Mg₃Pt₅B [P6₃/mcm, hexagonal], (112̄1) surface plane
functional: r2SCAN
specific surface energy: 1.17 J/m^2

Pb₂Os₂O₇ [Fd3̄m, cubic], (211) surface plane
functional: r2SCAN
specific surface energy: 0.40 J/m^2

Rh₃SbTe₂ [Cmcm, orthorhombic], (310) surface plane
functional: r2SCAN+rVV10
specific surface energy: 0.92 J/m^2

Ta₂WB₂ [P4/mbm, tetragonal], (221) surface plane
functional: r2SCAN
specific surface energy: 3.74 J/m^2

ScNbFeAl₃ [P3̄m1, trigonal], (101̄1) surface plane
functional: r2SCAN
specific surface energy: 1.86 J/m^2

Mg₂WPt₉ [P4/mmm, tetragonal], (112) surface plane
functional: r2SCAN
specific surface energy: 1.95 J/m^2

Ca4AuSb2 [I-42d], (310) surface
functional: r2SCAN
specific surface energy: 0.62 J/m^2

InAl₄P₅ [Cmc2₁, orthorhombic], (010) surface plane
functional: r2SCAN
specific surface energy: 0.86 J/m^2

Ba₂Sr₃O(O₂)₄ [C2/m, monoclinic], (101) surface plane
functional: r2SCAN
specific surface energy: 0.34 J/m^2

Ba₂Cu₂Te [R3̄m, rhombohedral], (101̄1) surface plane
functional: r2SCAN
remark: perhaps lowered by a distortion
specific surface energy: 0.55 J/m^2

CaMg₂₆O₂₇ [Fm3̄m, cubic], (100) surface plane, another cut
functional: r2SCAN+rVV10
specific surface energy: 1.28 J/m^2

MoB [Pnma, orthorhombic], (101) surface plane
functional: r2SCAN
specific surface energy: 3.03 J/m^2

MnIrGa₂ [I4/mmm, tetragonal], (101) surface plane
functional: r2SCAN
specific surface energy: 1.24 J/m^2

Ni2RhGe3 [Cmmm], (131) surface, no spin
functional: r2SCAN
specific surface energy: 1.33 J/m^2

Ba3Zn2(BO3)3F [Pnma], (100) surface
functional: r2SCAN
specific surface energy: 0.66 J/m^2

KBa₃Zn₃Al₂Si₁₈ [P23, cubic], (111) surface plane
functional: r2SCAN
specific surface energy: 0.82 J/m^2

GaTiTeSe₂Cl [P3̄m1, trigonal], (0001) surface plane
functional: r2SCAN+D4
specific surface energy: 0.09 J/m^2

D022 VAl₃, (112) surface plane
functional: r2SCAN+rVV10
specific surface energy: 1.90 J/m^2

PtIn [C2/m, monoclinic], (110) surface plane
functional: r2SCAN
specific surface energy: 1.14 J/m^2

Be₄BCl₃F₈ [Amm2, orthorhombic], (102) surface plane
functional: r2SCAN
specific surface energy: 0.42 J/m^2

Lu₆MgPt₇ [R3̄, rhombohedral], (101̄1) surface plane
functional: r2SCAN
specific surface energy: 1.38 J/m^2

CaCoAlO₄ [Pnma, orthorhombic], (111) surface plane, no spin
functional: r2SCAN
specific surface energy: 1.84 J/m^2

Sr₃SiO₅ [P4/ncc, tetragonal], (112) surface plane
functional: r2SCAN
specific surface energy: 1.22 J/m^2

MgBe₂Zn₂Po₅ [C2, monoclinic], (321) surface plane
functional: r2SCAN
specific surface energy: 0.28 J/m^2

Ti2TcAl [Cmcm], (110) surface
functional: r2SCAN
specific surface energy: 2.25 J/m^2

GaZr₄N₃ [P6₃/mmc, hexagonal], (101̄1) surface plane
functional: r2SCAN
specific surface energy: 1.98 J/m^2

CaLaAlO₄ [I4mm, tetragonal], (110) surface plane
functional: r2SCAN
specific surface energy: 1.36 J/m^2

TaAg₆Al₂ [I4/mmm, tetragonal], (109) surface plane
functional: r2SCAN
specific surface energy: 1.13 J/m^2

B₅O₃N₃ [P6̄2m, hexagonal], (112̄1) surface plane
functional: r2SCAN
remark: may be polar
specific surface energy: 1.88 J/m^2

Mg₃Zn₈GaTe₁₂ [P1, triclinic], (11̄0) surface plane
functional: r2SCAN
specific surface energy: 0.29 J/m^2

Sc₄Cu₇Be [P3̄m1, trigonal], (202̄1) surface plane
functional: r2SCAN
specific surface energy: 1.66 J/m^2

Mg2HgS3 [Cmc21], (010) surface
functional: r2SCAN+rVV10
specific surface energy: 0.57 J/m^2